Calculated properties

| Compound | Case | Method | Remark | Result |
|---|---|---|---|---|
| SiO$_{2}$ (amorphous, 4.1 surface OH per nm²) | N atom (bonded to O and Si of the surface; accepting an H bond from O) of adsorbed atomic N, adsorbate coverage of 0.69 per nm² | PBEsol ΔSCF on r²SCAN+rVV10 geometries | not checked against measurements; one small patch, and a learned potential made the glass; the surface is metastable, as it has a lower form; a bond of the surface opens; less sure, as electrons probably drifted into a level that the hole pulls down; about the mean of a spin-split line | ΔBE(N 1s) vs. gas-phase NH$_{3}$ (reference N bonded to 3 H) 0.07 eV |
| AlN | Ga$_{\mathrm{Al}}$–V$_{\mathrm{N}}$ pair, charge +3, atom: N with 1 Ga at 1.86 Å and 3 Al at 1.89 to 1.93 Å, 1.9 Å from the defect | HSE06 ΔSCF on r²SCAN geometries | such values missed their lab check | change in nitrogen 1s binding energy from its perfect-crystal value 1.75 eV |
| bare RuAl(110) | N atom (bonded to 2 C and Ta; one of 3 alike) of intact adsorbed Ta(NMe2)5, coverage 1.00 per nm² | PBEsol ΔSCF on r²SCAN+rVV10 geometries | not checked against measurements; at best metastable, as a reacted form is lower | core-level N 1s binding-energy shift (relative to N bonded to 2 C and Ta in gaseous Ta(NMe2)5, a mean over 5 such atoms, after adding the adsorbate-free surface's work function) -0.18 eV |
| Si3N4 on the polar faces of GaN | N atom (bonded to 1 H at 1.02 Å and 3 Ga at 1.92 to 1.95 Å; 3.2 Å from the defect's centre; 1.0 Å into the GaN from the interface at the N face (000-1) of GaN) at a Si dangling bond (backed by three N) with added OH (charge 0; 1.4 Å into the amorphous Si3N4 from the interface at the N face (000-1) of GaN) in a stack | PBEsol ΔSCF on HSE06 geometries | atoms' shifts narrowly missed their lab check; one small model of the interface | change in the same atom's N 1s binding energy on introducing the defect -0.25 eV; initial-state part of the defect-induced N 1s BE shift (same atom, with vs. without the defect) -0.27 eV; final-state component of the N 1s CLS vs. the same atom in the defect-free cell 0.02 eV |
| Si$_{3}$N$_{4}$ on polar Al$_{0.25}$Ga$_{0.75}$N surfaces | N atom (bonded to 1 H at 1.00 Å and 2 Si at 1.67 to 1.73 Å; bonded to the added H; 3.9 Å into the amorphous Si3N4 from the interface at the N face (000-1) of Al0.25Ga0.75N) at interstitial H (charge +1; 4.7 Å into the amorphous Si3N4 from the interface at the N face (000-1) of Al0.25Ga0.75N) in a stack | PBEsol ΔSCF on HSE06 geometries | atoms' shifts narrowly missed their lab check; one small model of the interface | change in the same atom's N 1s binding energy on introducing the defect 0.70 eV; initial-state part of the defect-induced N 1s BE shift (same atom, with vs. without the defect) 0.22 eV; final-state component of the N 1s CLS vs. the same atom in the defect-free cell 0.48 eV |
| bare β-Ga2O3(010) | N atom (in C6H18HfN3; bonded to 2 C and Hf, and to Ga of the surface; one of 2 alike) of the adsorbed product of the step Hf(NMe2)4 → Hf(NMe2)3* + NMe2*, coverage 0.73 per nm² | r²SCAN ΔSCF on r²SCAN+rVV10 geometries | not checked against measurements; the surface is metastable, as it has a lower form; the product may have lower forms | core-level shift (CLS) of N 1s referenced to the N atom with 2 C and one Hf as nearest neighbors in an isolated Hf(NMe2)4 molecule 1.69 eV; initial-state contribution to the N 1s core-level shift relative to N bonded to 2 C and Hf in gas-phase Hf(NMe2)4 2.74 eV; final-state contribution to the N 1s binding energy shift relative to N bonded to 2 C and Hf in gas-phase Hf(NMe2)4 -1.05 eV |
| clean Mo(110) | N atom (bonded to 2 C and Ta; one of 2 alike) of intact adsorbed Ta(NMe2)5, adsorbate coverage of 0.89 per nm² | PBEsol ΔSCF on r²SCAN+rVV10 geometries | not checked against measurements; partly dissociated, with a bond stretched by over 18%; at best metastable, as a reacted form is lower; the hole is probably overscreened in this small cell; a charge-transfer final state, so the main line may lie higher | core-level N 1s binding-energy shift (relative to N bonded to 2 C and Ta in gaseous Ta(NMe2)5, a mean over 5 such atoms, after adding the adsorbate-free surface's work function) -0.15 eV |
| silicon (100) surface in the 2×1 reconstruction with one fluorine atom bonded to each dimer atom | N atom (in C6H18N3Sn; bonded to 2 C and Sn; one of 3 alike) of reacted Sn(NMe2)4 (split into C6H18FN3Sn (with F from the slab, with no bond to the surface) and C2H6N (on Si)), adsorbate coverage of 0.85 per nm² | PBEsol ΔSCF on r²SCAN+rVV10 geometries | not checked against measurements; other products may be lower | XPS chemical shift of N 1s relative to nitrogen bonded to 2 C and Sn in gaseous tetrakis(dimethylamino)tin 0.61 eV |
| commensurately strained Al$_{0.25}$Ga$_{0.75}$N on (0001) GaN | N atom (bonded to 1 H at 1.00 Å and 3 Ga at 1.96 Å; bonded to the added H; 1.4 Å into the GaN from the interface at the Ga face (0001) of GaN) at interstitial H (charge +1; 2.4 Å into the GaN from the interface at the Ga face (0001) of GaN) in a stack | r²SCAN ΔSCF on HSE06 geometries | atoms' shifts narrowly missed their lab check; one small model of the interface; the alloy is an ordered stand-in | N 1s core-level shift relative to the mean binding energy inside defect-free GaN 1.31 eV |
| SiO$_{2}$ on polar Al$_{0.25}$Ga$_{0.75}$N surfaces | N atom (bonded to 1 Si at 1.78 Å, 1 Al at 1.99 Å and 2 Ga at 2.01 to 2.02 Å; bonded to the added Si; 1.3 Å into the Al0.25Ga0.75N from the interface at the metal face (0001) of Al0.25Ga0.75N) at a Ga dangling bond (backed by three N) with Si in place of the Ga (charge +1; spin moment 1 μB; 0.8 Å into the Al0.25Ga0.75N from the interface at the metal face (0001) of Al0.25Ga0.75N) in a stack | r²SCAN ΔSCF on HSE06 geometries | atoms' shifts narrowly missed their lab check; one small model of the interface; the mean of any spin-split line | N 1s core-level shift relative to the mean binding energy inside defect-free Al$_{0.25}$Ga$_{0.75}$N 0.97 eV |
| Si2N2O on Si(001) | N atom (bonded to 1 H at 1.03 Å and 3 Si at 1.83 to 1.93 Å; 4.6 Å from the defect's centre; 4.7 Å into the amorphous Si2N2O from the other interface) at an O vacancy (charge +2; 2.8 Å into the amorphous Si2N2O from the interface) in a stack | r²SCAN ΔSCF on HSE06 geometries | atoms' shifts narrowly missed their lab check; one small model of the interface | change in the same atom's N 1s binding energy on introducing the defect 2.45 eV |
| clean Ru(0001) | N atom (in C8H24N4Ta; bonded to 2 C and Ta, and to Ru of the surface; N-C 1.46 to 1.47 Å, N-Ta 2.08 Å, N-surface Ru 2.25 Å) of reacted Ta(NMe2)5 (split into C8H24N4Ta (on Ru) and C2H6N (on Ru)), adsorbate coverage of 0.99 per nm² | PBEsol ΔSCF on r²SCAN+rVV10 geometries | not checked against measurements; other products may be lower | core-level N 1s binding-energy shift (relative to N bonded to 2 C and Ta in gaseous Ta(NMe2)5, a mean over 5 such atoms, after adding the adsorbate-free surface's work function) 1.21 eV |